Task: estimate the PET-OMat-S (machine-learned potential) result for HfTa₂WC₃ (R3m).
Answer: wavenumber of the lowest-lying optical phonon at the Brillouin zone centre (negative if imaginary) 71.37 cm⁻¹

Q: What does LDA give for SrMoFeP₂ (I4̄m2) (120° spiral magnetic order)?
A: The density of states within about 0.4 eV of the Fermi energy is 0.796 states/eV per atom, the highest spin magnetic moment among all atomic sites is 1.270 μB and the energy relative to the FM-initialized state is -3.641 meV per Fe atom.